Simulation summary

When CaSnS$_{2}$ (P4/nmm) is calculated with HSE06, the lattice constant a is 4.075 Å and the lattice constant c is 11.62 Å. When Ir$_{2}$NiO$_{6}$(100) (P4$_{2}$/mnm) (8.9-Å-thick slab) is calculated with r²SCAN, the net magnetic moment is 0.3 μB/atom. We ran HSE06 on a slab cut parallel to the (110) plane of CaLaS$_{2}$ (slab thickness ca. 12 Å, Miller indices {100} in the underlying cubic lattice, Pb substitution at the outermost Ca positions) and found that its density of states within about 0.2 eV of the Fermi level is 0.371 states/eV per atom. We ran HSE12s on the (11-20) surface of Ti4InSnC2 (P-6m2) (7.8 Å film) and found that its work function is 3.5 eV. We ran r²SCAN on Pt$_{9}$Zn$_{2}$Sn (P4/mmm) and found that its density of states within about 0.4 eV of the Fermi level is 0.670 states/eV per atom. We ran PBEsol on La$_{2}$Mn$_{2}$O$_{3}$Se$_{2}$(100) (I4/mmm) (4.0-Å-thick slab) (remark: not the ground state) and found that its ionization energy is 4.1 eV. We ran revTPSS on Ti$_{7}$AgC$_{8}$ (P4/mmm) (distant dopant pair) and found that its density of states within about 0.4 eV of the Fermi level is 0.235 states/eV per atom. When the (110) surface of Hf4Pd (I4/mmm) (4.5 Å film) is calculated with r²SCAN, the density of states within about 0.2 eV of the Fermi level is 0.921 states/eV per atom. When a neutral O vacancy in SrPtPoO6 (P312) (27-atom cell, from the pure elements) is calculated with PBEsol (remark: doubtful: the cell isn't fully relaxed), the formation energy is 2.2 eV. When RhNi$_{3}$Al$_{4}$(110) (P4/mmm) (10.2-Å-thick slab) is calculated with WC, the density of states within about 0.2 eV of the Fermi level is 0.503 states/eV per atom. When the neutral Sc$_\text{Ga}$ defect (site 2 of 2) in Sc$_{4}$PdGa$_{3}$ (P4/mmm) (cell size N$_{atoms}$ = 32) is calculated with r²SCAN, the density of states within about 0.4 eV of the Fermi level is 0.680 states/eV per atom. When a neutral Ge-on-Pd antisite (4-fold site) in CaPd2GeSi (P4/nmm) (40-atom cell) is calculated with PBEsol, the density of states within about 0.4 eV of the Fermi level is 0.433 states/eV per atom. We ran r2SCAN+rVV10 on the Fe$_\text{Zn}$ defect in Hg$_{2}$Zn$_{2}$Se$_{3}$Te (P$\bar{4}$m2) (1 of 8 replaced) and found that its calculated gap between filled and empty levels is 0.000 eV. When Cu$_{4}$Cd$_{3}$SnBi$_{4}$ (P$\bar{4}$3m) is calculated with PBEsol, the density is 9.526 g/cm³, the mean distance to the nearest neighbour is 2.792 Å, the lattice constant a is 6.459 Å, the mean distance from Sn to its 4 nearest neighbours is 2.783 Å and the mean distance from Cd to its 4 nearest neighbours is 2.802 Å. When the In$_\text{Ge}$ defect (6-fold site) in Ta$_{10}$Ge$_{7}$ (P$\bar{3}$1m) (1 of 14 replaced) is calculated with MACE-MPA-0 (machine-learned potential), the substitution energy is 2.4 eV. When ordered In$_{0.25}$Ga$_{0.75}$N(100) (I$\bar{4}$2m) (11.6-Å-thick slab) is calculated with r2SCAN+rVV10, the electron affinity is 3.9 eV. When NaNiAsO$_{4}$ (R$\bar{3}$) is calculated with EV93, the largest spin moment on one atom is 1.619 μB. We ran MS-B86bl on CoC (Fm-3m) and found that its volume is 8 Å³/atom. We ran r2SCAN+D3(BJ)-ATM on Sr$_{5}$Pd$_{2}$Ag (Fmmm) and found that its density of states within about 0.4 eV of the Fermi level is 0.580 states/eV per atom. When gamma-CuTi-type TiAg(101) (10.8-Å-thick slab) is calculated with LDA (remark: doubtful), the density of states within about 0.2 eV of the Fermi level is 0.801 states/eV per atom. We ran r²SCAN on RbNaCdO$_{2}$ (C2/c) and found that its mean electron effective mass is 0.34 m_e. We ran PET-MAD-S 1.6 (machine-learned potential) on CaMg5Pt6 (Cmmm) and found that its volume is 16 Å³/atom. When AgHgSI(010) (P2$_{1}$2$_{1}$2$_{1}$) (3.8-Å-thick slab) is calculated with PET-OMat-S (machine-learned potential), the surface energy is 0.1 J/m2. We ran PBEsol on the (10-10) surface of Be3N2 (P63/mmc) (4.9 Å film) and found that its ionization energy is 5.1 eV. When MoW$_{3}$S$_{4}$Se$_{4}$ (Pm) is calculated with B3PW91, the calculated band gap is 2.0 eV. We ran HSE06 on the Te$_\text{As}$ defect (site 2 of 2) in In$_{8}$N$_{3}$As$_{5}$ (I$\bar{4}$m2) (1 of 10 replaced) and found that its substitution energy is -0.1 eV. When ScRhCoIn (F$\bar{4}$3m) is calculated with SevenNet-0 (machine-learned potential), the bulk modulus is 129 GPa. We ran rMS-RPBEl on Hf3Ti9Ga4N2 (Fmmm) (remark: doubtful: it includes the strain energy of another functional's geometry) and found that its formation energy is -0.6 eV/atom. When Mn$_{2}$TiS$_{4}$ (Cm) is calculated with PET-OMat-S (machine-learned potential), the shear modulus (Hill average) is 47.41 GPa, the Young's modulus (Hill average) is 105.0 GPa, the Poisson's ratio (Hill average) is 0.107, the longitudinal speed of sound in a polycrystal is 4.993 km/s, the transverse speed of sound in a polycrystal is 3.313 km/s and the elastic Debye temperature is 430.8 K. We ran r2SCAN+SOC on AuAgSb(110) (F$\bar{4}$3m) (13.6-Å-thick slab) and found that its density of states within about 0.2 eV of the Fermi level is 0.377 states/eV per atom. We ran PBEsol+D3(BJ) on BaSr8As6 (R-3) (remark: doubtful: it includes the strain energy of another functional's geometry) and found that its formation energy is -1.2 eV/atom. We ran PBEsol on Co$_{2}$Pd$_{3}$Ni (P3m1) and found that its bulk modulus is 214 GPa.